First-principles data

Compound & Space group & Case & Theory & Result & measured \\
\hline
tetragonal Pd$_3$Nb$_4$P$_8$ & P$\bar{4}$m2 & P = 9 GPa & DFT-PBE & volumetric strain -4.906 % & - \\
Zn4SSe2Te & C2 & - & DFT-PBE & volume per atom 24.1 Å3/atom & - \\
2H-zinc sulphide & - & - & PBE+D3(BJ) & computed direct gap E$_g$,dir 2.190 eV & band gap = 3.91 eV (2H, 2 K, gap at Gamma) \\
BiSbTe$_3$ & - & isolated sheet, uniaxially strained in-plane by +1.5%, normal to a shortest lattice vector, remaining dimensions unchanged & DFT (LDA) & ionization potential 4.58 eV & - \\